DFT results

[ωB97M-V/SMD//B3LYP-D4] the first transition state in the aqueous oxidation of the Ga-P bond of GaCl2(H2O)-PH2 (a cluster model of GaP) by Br2, 3 further explicit waters, etchant at 1 mol/L, multistep oxidation; at this point: P-Br forms and Br-Br breaks: Wiberg bond order between the central Ga and the leaving P = 0.88, net atomic charge of the gallium centre from intrinsic atomic orbitals = 0.78 e, IAO charge on the leaving P = -0.14 e